Calculations on an O atom (bonded to 3 In and 1 Ga at 1.92 to 2.40 Å) in amorphous 3:2:1 indium-gallium-zinc oxide (defect-free, quenched sample 6) with r2SCAN meta-GGA (remark: such values missed their lab check; a learned potential made the glass) yield a ¹⁷O quadrupolar coupling constant C_Q of 3.24 MHz and a η (EFG) of 0.68. Calculations on an O atom (bonded to 3 Ga; 3.31 Å from the defect) at an O vacancy (charge 0; the missing O was bonded to 1 In and 2 Ga; nearest metals Ga at 1.4 Å, In at 1.7 Å, Ga at 2.6 Å, Ga at 3.5 Å and Ga at 3.5 Å) in amorphous ternary oxide containing indium and gallium in a mole ratio of 1 to 5 with HSE06 on r2SCAN geometries (remark: such values missed their lab check; a learned potential made the glass; includes a lasting rearrangement of the glass) yield a ¹⁷O quadrupolar coupling constant C_Q of 5.28 MHz.